Q: What does RPBE give for a Si dangling bond (backed by two C and one O) near the interface of SiO2 on 3C-SiC(001) (0.8 Å into the 3C-SiC from interface 1, total charge 0, reaction: Si• + H2O → Si-OH + H) (remark: one path at one site in one model; the bonds that change differ from those named; a higher saddle may be missing; more than one step, with one saddle converged; not checked against measurements)?
A: The energy of the transition state relative to the neutral dangling bond alone and H2O in the gas is 2.87 eV.

Q: What does r²SCAN give for a dangling bond of Si3≡Si• type near the Si(001)/Si2N2O interface (1.0 Å into the Si from interface 2, total charge 0, reaction: Si• + H2O → Si-OH + H) (remark: one path at one site in one model; the bonds that change differ from those named; the released atom ends up bonded, not free; not checked against measurements)?
A: The energy of the transition state relative to the neutral dangling bond alone and H2O in the gas is 1.13 eV and the energy of the final state relative to the neutral dangling bond alone and H2O in the gas is -0.11 eV.